DFT results

Q: What does ωB97X-D3(BJ) give for the transition state of the gas-phase protolysis MoO2I2 + CH3CH(CH3)OH → MoO2(CH3CH(CH3)O)I + HI (singlet path)?
A: The H-I distance (forming bond) is 1.77 Å and the H-I Mayer bond order (forming bond) is 0.69.

Q: What does ωB97X-D3(BJ) give for the transition state for the gas-phase protolysis reaction Ta(OH)I4 + H2O → Ta(OH)2I3 + HI (singlet path)?
A: The H-I distance (forming bond) is 1.73 Å and the H-I Mayer bond order (forming bond) is 0.72.